{"formula": "TlCr3S5", "sg": "C2/m", "xc": "DFT-r2SCAN", "rms displacement along one axis at 0 K (Tl) [Å]": 0.050, "rms displacement along one axis at 0 K (Cr) [Å]": 0.042, "rms displacement along one axis at 0 K (S) [Å]": 0.048}
{"formula": "chromium diboride", "sg": "P6₃/mmc, no. 194", "xc": "DFT-r2SCAN", "rms displacement along one axis at 0 K (Cr) [Å]": 0.034, "rms displacement along one axis at 0 K (B) [Å]": 0.051}
{"formula": "BaAg2S2", "sg": "P-3m1", "xc": "DFT-r2SCAN", "rms displacement along one axis at 0 K (Ag) [Å]": 0.054, "rms displacement along one axis at 0 K (Ba) [Å]": 0.039, "rms displacement along one axis at 0 K (S) [Å]": 0.054}
{"formula": "NiPtF₆", "sg": "P3̄1c, no. 163", "xc": "r²SCAN+U", "rms displacement along one axis at 0 K (Ni) [Å]": 0.040, "rms displacement along one axis at 0 K (Pt) [Å]": 0.028, "rms displacement along one axis at 0 K (F) [Å]": 0.059}
{"formula": "EuPtSi", "sg": "P213", "xc": "DFT-r2SCAN", "rms displacement along one axis at 0 K (Eu) [Å]": 0.039, "rms displacement along one axis at 0 K (Pt) [Å]": 0.033, "rms displacement along one axis at 0 K (Si) [Å]": 0.050}
{"formula": "AgCuAl2S4", "sg": "I-42m", "xc": "DFT-r2SCAN", "rms displacement along one axis at 0 K (Ag) [Å]": 0.052, "rms displacement along one axis at 0 K (Cu) [Å]": 0.055, "rms displacement along one axis at 0 K (Al) [Å]": 0.052, "rms displacement along one axis at 0 K (S) [Å]": 0.051}
{"formula": "YCuHfS4", "sg": "Imma", "xc": "DFT-r2SCAN", "rms displacement along one axis at 0 K (Y) [Å]": 0.041, "rms displacement along one axis at 0 K (Cu) [Å]": 0.054, "rms displacement along one axis at 0 K (Hf) [Å]": 0.034, "rms displacement along one axis at 0 K (S) [Å]": 0.050}
{"formula": "AlTi4N3", "sg": "P63/mmc", "xc": "DFT-r2SCAN", "rms displacement along one axis at 0 K (Al) [Å]": 0.052, "rms displacement along one axis at 0 K (Ti) [Å]": 0.037, "rms displacement along one axis at 0 K (N) [Å]": 0.048}
{"formula": "magnesium metagermanate", "sg": "Pbca, no. 61", "xc": "DFT-r2SCAN", "rms displacement along one axis at 0 K (Mg) [Å]": 0.050, "rms displacement along one axis at 0 K (Ge) [Å]": 0.034, "rms displacement along one axis at 0 K (O) [Å]": 0.055}
{"formula": "Dy₃BeCrS₇", "sg": "P6₃, no. 173", "xc": "DFT-r2SCAN", "rms displacement along one axis at 0 K (Dy) [Å]": 0.035, "rms displacement along one axis at 0 K (Be) [Å]": 0.068, "rms displacement along one axis at 0 K (Cr) [Å]": 0.041, "rms displacement along one axis at 0 K (S) [Å]": 0.050}
{"formula": "zircon (ZrSiO₄)", "xc": "DFT-r2SCAN", "rms displacement along one axis at 0 K (Zr) [Å]": 0.031, "rms displacement along one axis at 0 K (Si) [Å]": 0.038, "rms displacement along one axis at 0 K (O) [Å]": 0.053}
{"formula": "TlErTe₂", "sg": "R3̄m, no. 166", "xc": "r²SCAN+rVV10", "rms displacement along one axis at 0 K (Tl) [Å]": 0.045, "rms displacement along one axis at 0 K (Er) [Å]": 0.037, "rms displacement along one axis at 0 K (Te) [Å]": 0.040}
{"formula": "Li2CeP2", "sg": "P-3m1", "xc": "DFT-r2SCAN", "rms displacement along one axis at 0 K (Li) [Å]": 0.090, "rms displacement along one axis at 0 K (Ce) [Å]": 0.034, "rms displacement along one axis at 0 K (P) [Å]": 0.052}
{"formula": "baddeleyite-type scandium oxyfluoride", "xc": "DFT-r2SCAN", "rms displacement along one axis at 0 K (Sc) [Å]": 0.039, "rms displacement along one axis at 0 K (O) [Å]": 0.052, "rms displacement along one axis at 0 K (F) [Å]": 0.062}
{"formula": "PbCuP₂O₇", "sg": "P2₁/c, no. 14", "xc": "DFT-r2SCAN", "rms displacement along one axis at 0 K (Pb) [Å]": 0.037, "rms displacement along one axis at 0 K (Cu) [Å]": 0.042, "rms displacement along one axis at 0 K (P) [Å]": 0.041, "rms displacement along one axis at 0 K (O) [Å]": 0.060}
{"formula": "2H-niobium diselenide", "xc": "r²SCAN+rVV10", "rms displacement along one axis at 0 K (Nb) [Å]": 0.035, "rms displacement along one axis at 0 K (Se) [Å]": 0.040}
{"formula": "BaSnTe2", "sg": "P21/c", "xc": "r²SCAN+rVV10", "rms displacement along one axis at 0 K (Ba) [Å]": 0.045, "rms displacement along one axis at 0 K (Sn) [Å]": 0.048, "rms displacement along one axis at 0 K (Te) [Å]": 0.045}
{"formula": "Er₂CdS₄", "sg": "Fd3̄m, no. 227", "xc": "DFT-r2SCAN", "rms displacement along one axis at 0 K (Er) [Å]": 0.036, "rms displacement along one axis at 0 K (Cd) [Å]": 0.043, "rms displacement along one axis at 0 K (S) [Å]": 0.051}
{"formula": "Mg2In2Se5", "sg": "P-3m1", "xc": "r²SCAN+rVV10", "rms displacement along one axis at 0 K (Mg) [Å]": 0.064, "rms displacement along one axis at 0 K (In) [Å]": 0.043, "rms displacement along one axis at 0 K (Se) [Å]": 0.046}
{"formula": "YBi₂O₄Br", "sg": "P4/mmm, no. 123", "xc": "DFT-r2SCAN", "rms displacement along one axis at 0 K (Y) [Å]": 0.036, "rms displacement along one axis at 0 K (Bi) [Å]": 0.030, "rms displacement along one axis at 0 K (O) [Å]": 0.056, "rms displacement along one axis at 0 K (Br) [Å]": 0.051}
{"formula": "KBe₂B₃O₇", "sg": "C2/c, no. 15", "xc": "DFT-r2SCAN", "rms displacement along one axis at 0 K (K) [Å]": 0.059, "rms displacement along one axis at 0 K (Be) [Å]": 0.060, "rms displacement along one axis at 0 K (B) [Å]": 0.054, "rms displacement along one axis at 0 K (O) [Å]": 0.059}
{"formula": "CrSnVO6", "sg": "P42nm", "xc": "r²SCAN+U", "rms displacement along one axis at 0 K (Cr) [Å]": 0.036, "rms displacement along one axis at 0 K (Sn) [Å]": 0.031, "rms displacement along one axis at 0 K (V) [Å]": 0.039, "rms displacement along one axis at 0 K (O) [Å]": 0.053}
{"formula": "Mg₄In₂N", "sg": "I4₁/amd, no. 141", "xc": "DFT-r2SCAN", "rms displacement along one axis at 0 K (Mg) [Å]": 0.060, "rms displacement along one axis at 0 K (In) [Å]": 0.040, "rms displacement along one axis at 0 K (N) [Å]": 0.058}
{"formula": "MnPS3", "sg": "C2/m", "xc": "r²SCAN+rVV10", "rms displacement along one axis at 0 K (Mn) [Å]": 0.053, "rms displacement along one axis at 0 K (P) [Å]": 0.046, "rms displacement along one axis at 0 K (S) [Å]": 0.054}
{"formula": "Co3Ga2Ge", "sg": "Cmmm", "xc": "DFT-r2SCAN", "rms displacement along one axis at 0 K (Co) [Å]": 0.043, "rms displacement along one axis at 0 K (Ga) [Å]": 0.038, "rms displacement along one axis at 0 K (Ge) [Å]": 0.037}
{"formula": "Bi₂Hg₃S₂Cl₈", "sg": "C2/m, no. 12", "xc": "r²SCAN+rVV10", "rms displacement along one axis at 0 K (Bi) [Å]": 0.038, "rms displacement along one axis at 0 K (Hg) [Å]": 0.043, "rms displacement along one axis at 0 K (S) [Å]": 0.052, "rms displacement along one axis at 0 K (Cl) [Å]": 0.065}
{"formula": "Cs₂CoSiO₄", "sg": "Cmc2₁, no. 36", "xc": "r²SCAN+U", "rms displacement along one axis at 0 K (Cs) [Å]": 0.046, "rms displacement along one axis at 0 K (Co) [Å]": 0.046, "rms displacement along one axis at 0 K (Si) [Å]": 0.046, "rms displacement along one axis at 0 K (O) [Å]": 0.065}
{"formula": "RuSbAs", "sg": "Pmn2₁, no. 31", "xc": "DFT-r2SCAN", "rms displacement along one axis at 0 K (Ru) [Å]": 0.031, "rms displacement along one axis at 0 K (Sb) [Å]": 0.032, "rms displacement along one axis at 0 K (As) [Å]": 0.036}
{"formula": "Pr(SO₄)Cl", "sg": "P2₁/c, no. 14", "xc": "DFT-r2SCAN", "rms displacement along one axis at 0 K (Pr) [Å]": 0.035, "rms displacement along one axis at 0 K (S) [Å]": 0.041, "rms displacement along one axis at 0 K (Cl) [Å]": 0.054, "rms displacement along one axis at 0 K (O) [Å]": 0.063}
{"formula": "LiFeSi₂O₆ clinopyroxene", "sg": "P2₁/c, no. 14", "xc": "r²SCAN+U", "rms displacement along one axis at 0 K (Li) [Å]": 0.090, "rms displacement along one axis at 0 K (Fe) [Å]": 0.039, "rms displacement along one axis at 0 K (Si) [Å]": 0.040, "rms displacement along one axis at 0 K (O) [Å]": 0.056}
{"formula": "Fe2O3", "sg": "Pna21", "xc": "r²SCAN+U", "rms displacement along one axis at 0 K (Fe) [Å]": 0.039, "rms displacement along one axis at 0 K (O) [Å]": 0.055}
{"formula": "BeZnSn₂As₄", "sg": "I4̄, no. 82", "xc": "DFT-r2SCAN", "rms displacement along one axis at 0 K (Be) [Å]": 0.070, "rms displacement along one axis at 0 K (Zn) [Å]": 0.047, "rms displacement along one axis at 0 K (Sn) [Å]": 0.038, "rms displacement along one axis at 0 K (As) [Å]": 0.041}